Simulation summary

r²SCAN gives the (10-10) facet of hexagonal NiSe (outermost layer Se, subsurface 2 Ni, from the bulk band edges) an IP of 5.6 eV.

r²SCAN predicts that the (11-20) surface of Nd(HCO2)3 (space group R3m) (ending in O over H, C and O) has an outward relaxation of surface O atoms relative to the slab center of -0.83 Å.

r²SCAN with HSE06 band edges predicts that Li vacancy in Li2MgBr4 (space group Cmmm) (remark: further charges may be stable) has a number of unpaired electrons in the 0 charge state of 1 and a number of unpaired electrons in the -1 charge state of 0.00.

r²SCAN gives the (010) facet of monoclinic LiGaCl4 (space group P21/c) (outermost layer Li, subsurface Cl, from the bulk band edges) a conduction band minimum below the vacuum level of 3.1 eV.

r²SCAN predicts that the (010) facet of orthorhombic ordered In0.5Ga0.5N (space group Pmc21) (outermost layer InN, subsurface Ga) has a surface energy per unit area of 1.6 J m-2.

r²SCAN+U gives the (011) surface of MnSeO3 (space group P21/c) (ending in O over Mn and SeO2) a surface energy per unit area of 0.3 J m-2.

r²SCAN with HSE06 band edges predicts that phosphorus incorporated on the nitrogen sublattice in β-Si3N4 (space group P63/m) (Wyckoff position 6h (0.33, 0.3, 0.25)) (remark: further charges may be stable) has a ZPL energy for electron capture by the +1 charge state of 4.81 eV, a relaxation energy for electron capture in charge state +1 of 1.25 eV, an average vibrational quantum for electron capture by a centre of charge +1 of 61 meV, a lower bound on the electron–phonon coupling strength (Huang–Rhys S) for electron capture at defect charge +1 of 20.5, a classical electron capture barrier for charge state +1 of 2.55 eV and a luminescence peak if a centre of charge +1 captures an electron radiatively of 3.57 eV.

r²SCAN predicts that the (0001) facet of hexagonal TaZn2 (space group P63/mmc) (outermost layer 3 Zn, subsurface Ta and, on the other side, outermost layer Ta, subsurface Zn) has an average surface energy of 2.25 J m-2 and a half the trace of the mean surface stress tensor (tensile positive) of 3.0 N/m.